Simulation summary

PBEsol run on amorphous InGaZnO4 with 6.9 OH/nm², band of the Ga-O stretch of OH bonded to Ga (the higher in wavenumber of 2 such; one mode per cell) at the reacting site before the step O-H* + O-AlCl2* → (O)2AlCl* + HCl (earlier: AlCl3 monomer binds at O-H and loses Cl as HCl), 1.2 nm² cell (remark: not checked against measurements; one small patch, and a learned potential made the glass; other bonds also changed, which the equation doesn't show; rough, from few k-points) finished: infrared intensity (per cell, summed over both in-plane directions) = 110 km/mol
BEEF-vdW on rev-vdW-DF2 geometries run on adsorbate-free Rh(111) surface, ordered monolayer of the phosphonic acid C12H27O3P (R-PO(OH)2 → RPO3H* + ½ H2, R = dodecyl), 4.6 molecules per nm², 2 per cell (remark: this kind of calculation missed its lab check; such changes were mostly too negative) finished: change in work function on coating = -1.32 eV